We ran r²SCAN+rVV10 on dicobalt hexacarbonyl tert-butylacetylene adsorbed on a free monolayer of WSe2 (coverage 0.66 per nm², intact) and found that its minimum non-bonding separation of adsorbate H from surface Se is 2.69 Å, its maximum change in Co–C bond length upon adsorption is -0.013 Å and its largest Co-Co bond length change, adsorbed minus free molecule is 0.012 Å.